Simulation summary

crystal & symmetry & system & functional & ionization energy [eV] \\
\hline
hexagonal Mg3BN3 (0001) surface & P63/m, no. 176 & 8.9 Å film & WC & 4.9 \\
monoclinic NbOBr2 & C2, no. 5 & two-dimensional (2D) nanosheet, 2 layers & r2SCAN+D3(BJ) & 5.9 \\
tetragonal Sc2MoO6 (001) surface & P42/mnm, no. 136 & 13.9 Å film & HISS & 5.6 \\
orthorhombic AgInS2 (100) surface & Pmn21, no. 31 & 4.1 Å film & hybrid DFT (HSE06) & 6.2 \\
tetragonal CaBe2N2 (100) surface & I4/mcm, no. 140 & 8.3 Å film & TASK & 4.9 \\
monoclinic TiTaO4 (001) surface & P2/c, no. 13 & 7.5 Å film & hybrid DFT (HSE06) & 4.9 \\
LuCoO3 perovskite (100) surface & - & 10.8 Å film & DFT (PBEsol) & 4.9 \\
orthorhombic YTaN2O (110) surface & Pmc21, no. 26 & 6.3 Å film & DFT (PBEsol) & 6.1 \\
tetragonal Mg2Zn3S4Se (100) surface & I-4m2, no. 119 & 5.8 Å film & optPBE-vdW & 5.9 \\
In3PAs2 & Imm2 & (100) surface, 8.5 Å film & DFT (PBEsol) & 5.0 \\
tetragonal Fr2AsOF5 (100) surface & I4mm, no. 107 & 12.7 Å film & HISS & 7.6 \\
kermesite (Sb2OS2) & - & two-dimensional (2D) nanosheet, 1 layer & HSE06+D3(BJ) & 5.9 \\